Computed values

We ran r2SCAN meta-GGA on Ho2HgO4 (space group C2/m) and found that its constant-volume specific heat capacity at 298 K is 0.242 J/g·K.